Simulation summary

Calculations on Ta_Sc in Al3Sc(111) (Al/Sc-terminated, site depth 2.6 Å) with rev-vdW-DF2 yield a signed vertical distance of Ta above the clean slab's top atoms of -2.72 Å, a distance of Ta from the ideal lattice position of 0.13 Å, a r(Ta–nearest Al) of 2.77 Å, a Ta Bader charge of -0.62 e and a max. host atom displacement of 0.09 Å. With rev-vdW-DF2, we obtain for a single Ta-for-Ir substitution in the uppermost atomic plane of Ir(111) a signed vertical distance of Ta above the clean slab's top atoms of 0.07 Å, a distance of Ta from the ideal lattice position of 0.07 Å, a r(Ta–nearest Ir) of 2.71 Å, a Ta Bader charge of 1.47 e and a max. host atom displacement of 0.04 Å. With rev-vdW-DF2, we obtain for the Ru(10-10) slab with a single Ta-for-Ru substitution at 0.7 Å depth a signed vertical distance of Ta above the clean slab's top atoms of -0.63 Å, a distance of Ta from the ideal lattice position of 0.06 Å, a r(Ta–nearest Ru) of 2.67 Å, a Ta Bader charge of 1.15 e and a max. host atom displacement of 0.08 Å. Calculations on the Ta_Nb defect 4.1 Å beneath the Si-terminated (10-12) surface of NbSi2 with rev-vdW-DF2 yield a signed vertical distance of Ta above the clean slab's top atoms of -4.14 Å, a distance of Ta from the ideal lattice position of 0.00 Å, a r(Ta–nearest Si) of 2.62 Å, a r(Ta–nearest Nb) of 3.19 Å, a Ta Bader charge of 0.82 e and a max. host atom displacement of 0.01 Å. With rev-vdW-DF2, we obtain for a single Ta_Si defect 1.9 Å beneath the Si-terminated PtSi(011) surface (axis convention b < a < c) a signed vertical distance of Ta above the clean slab's top atoms of -1.96 Å, a distance of Ta from the ideal lattice position of 0.24 Å, a r(Ta–nearest Pt) of 2.54 Å, a r(Ta–nearest Si) of 2.84 Å, a Ta Bader charge of 1.53 e and a max. host atom displacement of 0.40 Å. With rev-vdW-DF2, we obtain for a single Ta_Si defect 4.5 Å beneath the Si-terminated IrSi(011) surface (axis convention b < a < c) (remark: a whole plane shifted sideways, so it may depend on the slab's size) a signed vertical distance of Ta above the clean slab's top atoms of -4.51 Å, a distance of Ta from the ideal lattice position of 0.59 Å, a r(Ta–nearest Ir) of 2.48 Å, a r(Ta–nearest Si) of 2.90 Å, a Ta Bader charge of 1.53 e and a max. host atom displacement of 0.65 Å. With rev-vdW-DF2, we obtain for Ta replacing one Si atom in the outermost atomic layer of the Si-terminated (112) surface of tetragonal WSi2 a signed vertical distance of Ta above the clean slab's top atoms of 0.09 Å, a distance of Ta from the ideal lattice position of 0.10 Å, a r(Ta–nearest Si) of 2.63 Å, a r(Ta–nearest W) of 2.64 Å, a Ta Bader charge of 0.76 e and a max. host atom displacement of 0.14 Å. Calculations on Ta in place of one Si atom in the top plane of the Si-terminated hexagonal MoSi2(10-11) surface with rev-vdW-DF2 yield a signed vertical distance of Ta above the clean slab's top atoms of 0.01 Å, a distance of Ta from the ideal lattice position of 0.07 Å, a r(Ta–nearest Si) of 2.63 Å, a r(Ta–nearest Mo) of 2.64 Å, a Ta Bader charge of 0.70 e and a max. host atom displacement of 0.23 Å. Calculations on the Ta_Zr defect 1.1 Å beneath the Si-terminated (021) surface of ZrSi2 (axes c < a < b) with rev-vdW-DF2 yield a signed vertical distance of Ta above the clean slab's top atoms of -1.29 Å, a distance of Ta from the ideal lattice position of 0.20 Å, a r(Ta–nearest Si) of 2.62 Å, a Ta Bader charge of 0.91 e and a max. host atom displacement of 0.16 Å. With rev-vdW-DF2, we obtain for a single Ta-for-Cu substitution in the uppermost atomic plane of Cu(111) a signed vertical distance of Ta above the clean slab's top atoms of 0.07 Å, a distance of Ta from the ideal lattice position of 0.07 Å, a r(Ta–nearest Cu) of 2.58 Å, a Ta Bader charge of 0.91 e and a max. host atom displacement of 0.06 Å. With rev-vdW-DF2, we obtain for Ta in place of one Mo atom 0.6 Å below the Si-terminated Mo3Si(110) surface a signed vertical distance of Ta above the clean slab's top atoms of -0.49 Å, a distance of Ta from the ideal lattice position of 0.08 Å, a r(Ta–nearest Mo) of 2.57 Å, a r(Ta–nearest Si) of 2.64 Å, a Ta Bader charge of 0.87 e and a max. host atom displacement of 0.06 Å. Calculations on Ta substituting for one Si atom at a depth of 3.1 Å in Si-terminated C54 TiSi2(111) (cell edges a₀ < b₀ < c₀) with rev-vdW-DF2 (remark: the clean surface is partly reconstructed) yield a signed vertical distance of Ta above the clean slab's top atoms of -2.99 Å, a distance of Ta from the ideal lattice position of 0.19 Å, a r(Ta–nearest Si) of 2.66 Å, a r(Ta–nearest Ti) of 2.68 Å, a Ta Bader charge of 0.38 e and a max. host atom displacement of 0.27 Å.